4H-SiC in P63mc, Cu on Si's site, in its lowest form at each charge
functional: HSE
remark: not checked against measurements
relaxation volume (charge -2, Fermi level at the valence band top): 4.9 Å³
relaxation volume (charge -2, Fermi level at the conduction band bottom): 4.1 Å³
slope of the formation energy with tensile biaxial strain in the (001) plane (charge -2, Fermi level at the valence band top): -35 meV/%
slope of the formation energy with tensile strain under uniaxial stress along [100] (charge -2, Fermi level at the valence band top, minimum over orientations): -44 meV/%
slope of the formation energy with tensile strain under uniaxial stress along [100] (charge -2, Fermi level at the valence band top, maximum over orientations): 21 meV/%

B2 NiAl in Pm-3m, Mo on Al's site
functional: GGA-PBEsol
remark: not checked against measurements
relaxation volume: 4.2 Å³
slope of the formation energy with tensile biaxial strain in the (001) plane: -32 meV/%
slope of the formation energy with tensile strain under uniaxial stress along [100]: -10 meV/%

ruthenium monosilicide in Pm-3m, H interstitial, ground-state configuration, H adjacent to 2 Ru and 2 Si
functional: r²SCAN
remark: rough, from a coarse k-mesh
relaxation volume: 4.8 Å³

rhodium silicide in Pnma, diffusion of interstitial H, at the highest-energy transition state for diffusion along [010], H coordinated by 1 Rh and 2 Si
functional: r²SCAN
remark: rough, from a coarse k-mesh
relaxation volume: 2.9 Å³